First-principles data

CCHCHCHO(a) → CCHCHCO(a) + H(a) on the Ru(10-11) facet by harmonic transition-state theory on rev-vdW-DF2 (remark: this method missed its lab check on barriers) => log10 of the forward rate coefficient in s⁻¹ at 200 °C 10.9, log10 of the forward rate coefficient in s⁻¹ at 300 °C 11.3, log10 of the forward rate coefficient in s⁻¹ at 400 °C 11.5, base-10 logarithm of the per-site reverse rate constant in s⁻¹ at 300 °C and unit coverages 6.5
reaction Mo((CH3)3CN)2(N(CH3)2)2* + O* → Mo(CH3C(CH2)(CH3)N)((CH3)3CN)(N(CH3)2)2* + OH* on Mo(110) by harmonic transition-state theory on r²SCAN+rVV10//rev-vdW-DF2 (remark: the same calculation in rev-vdW-DF2 missed its lab check on barriers) => log10 of the forward rate constant in s⁻¹ at 200 °C, per site at unit coverages -3.4, log10 of the forward rate constant in s⁻¹ at 300 °C, per site at unit coverages -0.5, log10 of the forward rate constant in s⁻¹ at 400 °C, per site at unit coverages 1.4, base-10 logarithm of the per-site reverse rate constant in s⁻¹ at 300 °C and unit coverages 4.8